DFT results

amorphous indium gallium oxide (1:2 In:Ga) with one O replaced by N, on a fourfold-coordinated O site with Ga (1.93, 1.95, 1.97 Å) and In (2.15 Å) neighbors in the pristine host by DFT-HSE06 (remark: a learned potential made the glass; not checked against measurements, and a related check on crystals missed; the RPA puts such levels lower in energy; one site in one model; may include the glass's own relaxation; includes a lasting rearrangement of the glass) -> transition level below conduction band (+1/-1) 0.75 eV
H interstitial in amorphous In-Ga-Zn-O (In:Ga:Zn = 2:2:1), number of atoms: 168, sample index: 4 by DD-PBE0 (remark: a learned potential made the glass; not checked against measurements) -> transition level below conduction band (+1/-1, between each charge's most stable site, counting only the hydride at -1) -0.22 eV, transition level below conduction band (+1/-1, between each charge's most stable site) 0.33 eV
oxygen vacancy in 3:2:1 amorphous In-Ga-Zn oxide (In:Ga:Zn cation ratio), number of atoms: 174, sample index: 4 by DD-PBE0 (remark: a learned potential made the glass; not checked against measurements) -> transition level below conduction band (+2/0, between each charge's most stable site) -0.11 eV
O interstitial in amorphous In-Ga-Zn-O (In:Ga:Zn = 10:1:1), site whose q = 0 optimized structure is a peroxide, cation distances 2.29 and 2.37 Å (both In) for one O, 2.07 Å (Zn), 2.18 Å (In) and 2.30 Å (In) for the other by DFT-HSE06 (remark: a learned potential made the glass; not checked against measurements, and a related check on crystals missed; the RPA puts such levels lower in energy; one site in one model) -> transition level below conduction band (0/-2) 0.65 eV
O_i in a-In2O3, site hosting a peroxo group at defect charge 0, one O bound to two In (2.16, 2.22 Å) and the other to three In (2.11, 2.33, 2.53 Å) by HISS (remark: a learned potential made the glass; not checked against measurements, and a related check on crystals missed; a single hole may be bound too weakly; one site in one model) -> transition level below conduction band (0/-1) 0.09 eV, transition level below conduction band (-1/-2) 1.17 eV, transition level above valence band (0/-1) 2.83 eV, transition level above valence band (-1/-2) 1.75 eV
interstitial O in amorphous InGaZnO4 of low density (5.24 g/cm³), at a site where it rests at charge 0 as a peroxide ion, with O bonded to Ga at 1.93 Å, In at 2.28 Å, and O bonded to Zn at 1.96 Å, In at 2.22 Å by HISS (remark: a learned potential made the glass; not checked against measurements, and a related check on crystals missed; one site in one model) -> transition level below conduction band (0/-2) 1.26 eV, transition level above valence band (0/-2) 2.02 eV
N on O's site in amorphous In-Zn oxide (In:Zn = 5:1), at an O site originally bonded to In at 2.08 Å, In at 2.13 Å, In at 2.17 Å, In at 2.27 Å by HSE06 (relaxed in HSE06) (remark: a learned potential made the glass; not checked against measurements, and a related check on crystals missed; one site in one model) -> transition level below conduction band (+1/0) 0.42 eV, transition level below conduction band (0/-1) 0.77 eV, transition level above valence band (+1/-1) 1.23 eV, transition level above valence band (+1/0) 1.41 eV, transition level above valence band (0/-1) 1.05 eV
an interstitial O2 molecule in amorphous In-Ga-Zn oxide (In:Ga:Zn = 1:2:1), at a site beside a void where it rests at charge 0 as a triplet O2 molecule, with O bonded to no metal, and O bonded to no metal by HSE06 (relaxed in HSE06) (remark: a learned potential made the glass; not checked against measurements, and a related check on crystals missed; one site in one model) -> transition level below conduction band (0/-1) 0.79 eV